DFT results

1. Au1 Ni1 Sb2 [Pnnm]: r2SCAN density 10.05 g/cm³, cohesive energy 3.34 eV/atom, states at Fermi level 0.519 per eV per atom
2. Cu1 N2 P1 [R-3m]: r2SCAN net moment 0.00 μB/atom
3. Be1 Te2 Zn1 [I-42d]: DD-r2SCANH with spin-orbit coupling calculated band gap 2.72 eV
4. Br6 Cd1 Rb2 [P21/c]: r2SCAN+rVV10 density 4.13 g/cm³, cohesive energy 2.57 eV/atom
5. Au1 In1 O2 [P63/mmc]: r2SCAN energy of formation -1.17 eV/atom
6. O11 U2 V2 [C2/m]: r2SCAN+rVV10 net moment 0.00 μB/atom
7. SrAlSi [P-6m2]: r2SCAN+rVV10 net moment 0.00 μB/atom
8. Ga1 Th1(010) [Cmcm]: PBE surface energy 0.95 J/m2
9. GaN: GaN with 2 N and 2 H added, in charge state +2, structure 8e333e: PBEsol energy from the start -0.36 eV
10. Ni1 Se1 [R3m]: r2SCAN energy of formation -0.34 eV/atom; vs expt.: Ni1 Se1 (phase not stated): formation enthalpy = -14.1 kcal/mol (298 K)
11. Pd2 Si1 Y1(101) [Pnma]: r2SCAN work function 3.08 eV
12. cubic Laves phase SrPd2(331): r2SCAN work function 2.95 eV